We ran rVV10 on TaTi2SnS8 (space group C2/m) and found that its density of states within about 0.4 eV of the Fermi energy is 0.413 states/eV per atom.